DFT results

Y2CuAgSn [Amm2], at 2 GPa; DFT-r2SCAN; density of states within about 0.2 eV of the Fermi level 0.670 states/eV per atom
YAlN₂ [P3m1, trigonal], -1.5% biaxial strain in the (10-10) plane; DFT-r2SCAN; lattice constant c 5.400 Å; density 4.255 g/cm³; mean distance to the nearest neighbour 1.964 Å; shortest distance from Y to its first shell of neighbours 2.139 Å; longest distance from Y to its first shell of neighbours 2.327 Å; strain normal to the (10-10) plane 1.594 %
LaAgMo₂O₈ [I4̄, tetragonal]; SevenNet-l3i5 (machine-learned potential) (remark: without LO-TO splitting); highest zone-center phonon 826 cm-1
ordered Ga₀.₈Al₀.₂P [I4̄, tetragonal]; PET-OMAD-S (machine-learned potential); elastic constant C44 57.77 GPa; Poisson's ratio (Hill average) 0.264; Vickers hardness (empirical estimate) 6.702 GPa; longitudinal speed of sound in a polycrystal 6.045 km/s; transverse speed of sound in a polycrystal 3.421 km/s; elastic Debye temperature 416.1 K
GaS [R-3m], +2.25% shear strain between [11-20] and [0001]; PET-OMat-S+D3(BJ) (machine-learned potential); energy relative to the unstrained cell 0.373 meV/atom; shear stress 0.239 GPa
Sc₂YAlO₆ [R3̄, rhombohedral]; DFT-PBEsol; long-wavelength refractive index (mean over directions) 2.062; birefringence (extraordinary less ordinary index) -0.226
Cs₂SiClBr₅ [I4mm, tetragonal]; PET-OMAD-S+D3(BJ) (machine-learned potential); shear modulus (Hill average) 9.45 GPa; Young's modulus (Hill average) 23.73 GPa; elastic constant C11 31.03 GPa; elastic constant C12 5.61 GPa; elastic constant C13 11.80 GPa; elastic constant C33 25.04 GPa
CaCuSb [P6₃/mmc, hexagonal], on the lattice of CaCuAs; r2SCAN+D3(BJ); calculated band gap 0.00 eV
CuHg₂InTeS₃ [P1, triclinic]; DFT (LDA); volume 24.4 Å³/atom
Sn₂HfSiO₆ [R3, rhombohedral], -3% biaxial strain in the (0001) plane, other dimensions held; G0W0+BSE; refractive index at 589 nm with excitons 2.225
RbScZnBr₄Cl₂ [C2, monoclinic]; DFT-HSE06; volume 33.3 Å³/atom
CaPtAgGe2 [I-4m2]; SevenNet-0 (machine-learned potential); lowest optical phonon at the zone centre (negative if imaginary) -31.86 cm⁻¹
Sn₂PbSi [P6̄m2, hexagonal], -2% uniaxial strain along [0001]; r2SCAN+SOC; calculated band gap 0.00 eV
ordered Cd₀.₈Zn₀.₂Se₀.₂Te₀.₈ [I4̄m2, tetragonal], -0.75% biaxial strain in the (001) plane; DFT-r2SCAN; volume 32.4 Å³/atom
Zr₃NbN₄ [Pm3̄m, cubic]; DFT (LDA); formation energy -2.00 eV/atom
Au₂CrO₂ [P3̄m1, trigonal], +1% biaxial strain in the (0001) plane, other dimensions held; DFT-HSE06; calculated band gap 0.00 eV
ordered In₀.₄Ga₀.₆N [I4̄m2, tetragonal]; r2SCAN0; volume 12.7 Å³/atom
YCuIn₅ [P4/mmm, tetragonal]; WC; density of states within about 0.2 eV of the Fermi level 0.436 states/eV per atom
ordered Cs₀.₅Rb₀.₅Se [Pmc2₁, orthorhombic]; DFT-r2SCAN; electron effective mass 1.18 m_e
Na₂LaBiS₄ [P2/m, monoclinic], +1.5% uniaxial strain along [100]; PET-OMat-S (machine-learned potential); volume 25.3 Å³/atom
gamma-Ni₂SiO₄, -1.6% biaxial strain in the (110) plane; rigid-ion Morse (force field); lowest optical phonon at the zone centre (negative if imaginary) 162.2 cm⁻¹
Mg₂SrBr₆ [P6̄2m, hexagonal]; DFT-r2SCAN; volume 27.4 Å³/atom
CoAg₂Cu [P4/mmm, tetragonal]; DFT (LDA); density of states within about 0.2 eV of the Fermi level 0.980 states/eV per atom; mean Fermi velocity 3.023 10⁵ m/s; spin polarisation near the Fermi level -68.43 %; largest spin moment on one atom 1.692 μB
CsCN [Pmmn]; DFT-r2SCAN; volume 31.4 Å³/atom